DFT results

asymmetric 45.0° grain boundary (4 -4 1)/(-1 -14 10) (Σ99) in L12 Al3Sc | r2SCAN meta-GGA | radius of the largest interstitial hole, to the nearest nucleus 2.39 Å
gas-phase reaction Cr(CO)5(NMe3) → Cr(CO)5 + NMe3 | a collision-limit estimate on r2SCAN-D4//PBE0-D3(BJ) (remark: not checked against measurements) | log10 of an upper bound on the high-pressure rate constant in s⁻¹ (200 °C) 5.5 | log10 of an upper bound on the high-pressure rate constant in s⁻¹ (300 °C) 8.0 | log10 of an upper bound on the high-pressure rate constant in s⁻¹ (400 °C) 9.7
Re (rhenium) (P6_3/mmc, hexagonal), dissolved Ta | r2SCAN meta-GGA (remark: this method missed its lab check on differences between solutes) | equilibrium activation energy of diffusion by vacancies, from its most stable site 4.65 eV
amorphous InGaZnO4 of low density (4.75 g/cm³), O atom (bonded to 2 In and 1 Zn; 3.81 Å from the defect) at an O vacancy (charge 0; the missing O was bonded to 2 In, 1 Ga and 1 Zn; nearest metals Ga at 2.0 Å, Zn at 2.5 Å, In at 2.6 Å, In at 2.9 Å and Zn at 3.3 Å) | HSE06 on r2SCAN geometries (remark: such values missed their lab check; a learned potential made the glass) | quadrupole coupling C_Q of ¹⁷O 5.16 MHz
Ti(OMe)4 adsorbed on hydroxylated monoclinic ZrO2(-111), with 4.5 bridging OH per nm², adsorbed as the whole molecule, 0.75 per square nanometre | r2SCAN+rVV10 (remark: a bond of the surface opens) | shortest bond from adsorbate O to surface Zr 2.19 Å | shortest bond from adsorbate Ti to surface O 2.03 Å | shortest hydrogen bond (O-H···O, from the surface's H to the acceptor) 1.65 Å | largest change in Ti-O bond length on adsorption 0.167 Å | largest change in C-O bond length on adsorption 0.020 Å
monoclinic HfO2 (P21/c), Si on Hf's site next to a vacancy of Hf, charge -3, spin 1/2, about C1 symmetry, nucleus: O with 3 Hf at 2.05 to 2.15 Å, 2.56 Å from the atom with the most spin | HSE06 hybrid DFT | isotropic ¹⁷O hyperfine coupling a -15.1 MHz | axial ¹⁷O hyperfine coupling b (A∥ = a + 2b) -11.8 MHz | quadrupole coupling eQVzz/h of ¹⁷O -1.01 MHz | field-gradient asymmetry η 0.85 | net spin on the atom (in its Voronoi cell) 0.066 electrons | net s spin on the atom (in its PAW sphere) 0.002 electrons
clean (0001) surface of ruthenium, reaction [C5H6O2]H* + RuCp2 → [C5H6O2]Ru(C5H5)* + CpH (RuCp2 = bis(cyclopentadienyl)ruthenium) at a full inhibitor layer of acetylacetone (enol) (bound by Hacac → C5H7O2* + ½ H2; 2.5 per nm²), less one molecule per cell,, 1.57 nm² supercell | rev-vdW-DF2//r2SCAN+rVV10 (remark: not checked against measurements) | reaction energy (from the separated reactants to the separated products) -0.01 eV
α-cristobalite SiO2(101) with 4.9 Q³ silanols/nm², F atom (bonded to Sn; one of 2 alike) of intact adsorbed SnF4, surface coverage 0.61 nm⁻² | r2SCAN+rVV10 | bond length F-Sn 1.91 Å | height above the adsorbate-free surface's top heavy atom 2.7 Å
an isolated pair of neutral F and K atoms, lowest electronic state found, head-on collision, by centre-of-mass energy | scalar-relativistic ωB97M-V (remark: not checked against measurements) | distance of closest approach (at 1000 eV) 0.366 Å | distance of closest approach (at 3000 eV) 0.2243 Å
gas-phase oxidative addition Rh(C2H4)Cp + CH3OH → RhH(C2H4)(CH3O)Cp | PBE0-D3(BJ)//ωB97X-D3(BJ) (remark: the same calculation in ωB97M-V missed its lab check on activation energies) | activation enthalpy at 298 K (from separated reactants, singlet path) 17.9 kJ/mol
RhAl (rhodium aluminide) (Pm-3m, cubic), randomly placed interstitial C atoms, 11.8 defects per 100 lattice sites, static lattice, directionally averaged | r2SCAN + Kubo-Greenwood on PBEsol geometries (remark: not checked against measurements; a cell changed shape, which a film might not allow; not fully relaxed) | residual resistivity 140 μΩ cm | residual resistivity per defect concentration 12 μΩ cm per % of sites
NiAl (nickel monoaluminide) (Pm-3m, cubic), diffusion of interstitial N | PBEsol on rescaled r2SCAN geometries (remark: not checked against measurements) | migration barrier for diffusion in three dimensions (without zero-point energy) 0.45 eV | migration barrier for diffusion in three dimensions (with zero-point energy from r2SCAN) 0.44 eV
BF3 adsorbed on W(110), with half a layer of O in threefold hollows (2×1), coverage 0.88 per nm², intact | vdW-DF2 (remark: not checked against measurements) | adsorption energy (negative if bound) -0.34 eV
gas-phase reaction GeMe3(NHMe) → GeHMe3 + HN=CH2 | PBE0-D3(BJ) | magnitude of the transition state's imaginary frequency 754 cm-1 | C-H distance in the transition state (breaking bond) 1.348 Å | Ge-N distance in the transition state (breaking bond) 2.342 Å | Ge-H distance in the transition state (forming bond) 1.764 Å
pristine iridium (111) substrate, Si atom (in H3NSi3; bonded to H and N, and to 2 Ir of the surface; one of 2 alike) of reacted trisilylamine (split into H3NSi3 (on Ir) and 6 × H (on Ir)), surface coverage 0.98 nm⁻² | PBEsol ΔSCF on r2SCAN+rVV10 geometries (remark: not checked against measurements; other products may be lower) | core-level Si 2p3/2 binding-energy shift (relative to Si bonded to 3 H and N in gaseous SiH3(NSi2H6), after adding the adsorbate-free surface's work function) -1.23 eV
gas-phase MoOCl4 + BH3 → MoH(BH2O)Cl4 addition intermediate, singlet, both breaking and forming bonds present | PW6B95-D3(BJ)//ωB97X-D3(BJ) (remark: not checked against measurements) | enthalpy at 298 K relative to the separated reactants -49.1 kJ/mol